Crystal  Symmetry  Functional  Remark  Phonon-limited electrical resistivity at 295 K [μΩ·cm]  Phonon-limited electrical resistivity at 373 K [μΩ·cm]  Phonon-limited electrical resistivity at 673 K [μΩ·cm]
CsCl-type LuPd  Pm-3m  PBEsol + Boltzmann transport  the same calculation in r2SCAN missed its lab check; the phonons aren't converged  7.91  10.1  18.2